r²SCAN gives La<sub>2</sub>Co<sub>3</sub>PtAs<sub>4</sub> in P-4m2 a nearest neighbours (Co–As) of 2.36 Å, a nearest neighbours (Pt–As) of 2.55 Å and a nearest neighbours (La–As) of 3.16 Å.
r²SCAN gives Ti<sub>3</sub>CoAl<sub>3</sub>Ge<sub>2</sub> in P-62m a magnetic moment of 0.22 μB/atom.
r²SCAN gives Zr<sub>2</sub>TaCu<sub>6</sub> in P6/mmm a mean Bader basin volume (Zr) of 14.0 Å³, a mean Bader basin volume (Ta) of 15.1 Å³ and a mean Bader basin volume (Cu) of 14.4 Å³.
r²SCAN predicts that FeAl<sub>2</sub>S<sub>4</sub> in Fd-3m has a nearest neighbours (Fe–S) of 2.33 Å and a nearest neighbours (Al–S) of 2.42 Å.
r²SCAN gives Nb<sub>6</sub>Cr<sub>5</sub>Mn in Immm a mean Bader charge (Nb) of 0.41 e, a mean Bader charge (Cr) of -0.33 e and a mean Bader charge (Mn) of -0.77 e.
r2SCAN shifted to the HSE06 gap predicts that NaAg<sub>5</sub>F<sub>6</sub> in C2/m has a refractive index at 589 nm (at 46° from c) of 1.91, a refractive index at 589 nm (at 30° from a) of 1.91 and a refractive index at 589 nm (along b) of 1.93.
r²SCAN predicts that Mg3RuPd2In3 in P-62m has a field gradient Vzz (Mg) of 0.33 ×10²¹ V/m², a field gradient's asymmetry (Mg) of 0.14, a quadrupole coupling size (Mg) of 1.61 MHz, a highest NQR line (Mg) of 0.481 MHz, a field gradient Vzz (Ru) of 0.68 ×10²¹ V/m² and a field gradient's asymmetry (Ru) of 0.00.
r²SCAN gives YPt6In in P4/mmm a colour CIELAB (L*) of 81, a colour CIELAB (a*) of 0.00, a colour CIELAB (b*) of -5 and a colour CIELAB (C*) of 5.
r²SCAN gives Mg<sub>3</sub>MnNi<sub>8</sub> in R3m a mean Bader basin volume (Mg) of 5.5 Å³, a mean Bader basin volume (Mn) of 13.2 Å³ and a mean Bader basin volume (Ni) of 15.2 Å³.
r²SCAN gives TlAgAu<sub>2</sub>F<sub>8</sub> in I-4 an energy above hull of 57 meV/atom, a cohesive energy of 2.96 eV/atom, a density of 7.67 g/cm³ and a formation energy with spin-orbit coupling of -1.390 eV/atom.
r2SCAN+rVV10 shifted to the HSE06 gap predicts that MgSb<sub>2</sub>Se<sub>4</sub> in Cmc2<sub>1</sub> has a refractive index at long wavelengths of 3.22, an electronic permittivity of 10.3, a refractive index at 589 nm of 4.03, a birefringence at long wavelengths of 0.331, a birefringence at 589 nm of 0.728 and an onset of direct absorption at 1 per μm of 1.77 eV.
r²SCAN gives ordered Zr<sub>0.5</sub>Ti<sub>0.5</sub>PdCuIn in P-4m2 a states at the Fermi level per eV per atom of its element (Zr 4d) of 0.85, a states at the Fermi level per eV per atom of its element (Ti 3d) of 1.15, a states at the Fermi level per eV per atom of its element (Pd 4d) of 0.16, a states at the Fermi level per eV per atom of its element (Cu 3d) of 0.14, a states at the Fermi level per eV per atom of its element (In 5s) of 0.014 and a states at the Fermi level per eV per atom of its element (In 5p) of 0.24.
HSE06 gives Tm<sub>2</sub>O<sub>2</sub>Se in P-3m1 (remark: 4f levels left out) a calculated least direct gap of 3.18 eV.
r2SCAN+rVV10 gives Cs<sub>3</sub>Ac<sub>3</sub>ThSe<sub>8</sub> in R-3m a mean Bader charge (Cs) of 0.80 e, a mean Bader charge (Ac) of 2.01 e, a mean Bader charge (Th) of 2.25 e and a mean Bader charge (Se) of -1.34 e.
r²SCAN predicts that MgAuF<sub>6</sub> in C2/c has a field gradient Vzz (Mg) of -2.15 ×10²¹ V/m², a field gradient's asymmetry (Mg) of 0.14, a quadrupole coupling size (Mg) of 10.3 MHz and a highest NQR line (Mg) of 3.09 MHz.
r²SCAN gives RhPd<sub>3</sub>Sn<sub>2</sub> in Pmc2<sub>1</sub> a colour CIELAB (L*) of 79, a colour CIELAB (a*) of 3, a colour CIELAB (b*) of 5 and a colour CIELAB (C*) of 6.